Calculated properties

At the rev-vdW-DF2 level, CO2 on O/Ru(0001) at an O precoverage of 5.9 atoms/nm² (supercell area of 1.02 nm²) shows a maximum O-C bond length within the adsorbate of 1.18 Å.